Computed values

## aqueous cleavage of the Si-C bond of Si(OH)3-CF3 (a cluster model of a low-k film, as made or after a plasma) by acid hydrolysis with H3O⁺, plus 3 explicit H2O, etchant conc. 1 M, proceeding associatively
ωB97M-V/SMD//B3LYP-D4 results
remark: this method missed its lab check; the change with temperature is unreliable; probably too high, as the hydronium must stay beside the bond
Gibbs free energy barrier at 80 °C (largest rise from the reactants or any preceding minimum): 159.2 kJ/mol
log10 k (Eyring, per bond, k in s⁻¹, 80 °C, 1 M etchant): -10.7
Gibbs free energy barrier at 160 °C (largest rise from the reactants or any preceding minimum): 177.8 kJ/mol
log10 k (Eyring, per bond, k in s⁻¹, 160 °C, 1 M etchant): -8.5

## hydroxylated monoclinic HfO2(-111), with 2.3 terminal OH, 2.3 bridging OH and 2.3 H2O per nm², reaction O-H* + HfCl4 → O-HfCl3* + HCl (first ligand exchange), 1.31 nm² cell
r2SCAN+rVV10 results
remark: not checked against measurements; includes a rearrangement of the surface; other bonds change too
reactant adsorption energy (negative if bound): -2.89 eV